DFT results

Task: estimate the PBE0-D3(BJ) result for the gas-phase reaction Mn(guan)2 → Mn(guan) + guan (guan: N,N'-diisopropyl-2-dimethylamidoguanidinato).
Answer: shortest Mn-N bond to the ligand that leaves, measured in the reactant before dissociation 2.108 Å, longest Mn-N(leaving ligand) distance in the reactant geometry 2.111 Å, total bond order to the leaving ligand (Wiberg-Mayer analysis) 0.63, net Bader charge on the leaving group in the reactant -0.70 e and vertical bond dissociation energy, electronic energy only 451 kJ mol⁻¹

Task: estimate the PBE0-D3(BJ) result for the gas-phase reaction Mn(Me-amd)2 → Mn(Me-amd) + Me-amd (Me-amd: N,N'-dimethylacetamidinato).
Answer: shortest Mn-N bond to the ligand that leaves, measured in the reactant before dissociation 2.104 Å, longest Mn-N(leaving ligand) distance in the reactant geometry 2.109 Å, total bond order to the leaving ligand (Wiberg-Mayer analysis) 0.62, net Bader charge on the leaving group in the reactant -0.71 e and vertical bond dissociation energy, electronic energy only 397 kJ mol⁻¹